{"formula": "nickel substituted for aluminum at the coincidence interface of NiAl(110) and oxygen-terminated alpha-quartz SiO2(0001)", "case": "Γ = 1/1.74 nm⁻² (antisite atoms), 15:8 surface-cell registry, azimuthal rotation 30°, SiO2 strained 2.9% and 0.8%", "xc": "RPBE", "remark": "the same calculation in r2SCAN missed its lab check; an idealized interface, with no sites tried inside the SiO2; the partner has distorted; the conductor would break within itself first; the fracture surfaces are metastable; the bare oxygen-rich face may have a lower form", "Rice–Wang cohesion change ΔW_sep per antisite atom on the NiAl fracture surface (negative means embrittling, positive means strengthening) [eV]": -0.41}